We ran rev-vdW-DF2 on adsorbed IrCl(CO)2 on Al/Ir-terminated IrAl(110) and found that its r(Ir–Cl) within the adsorbate is 2.38 Å.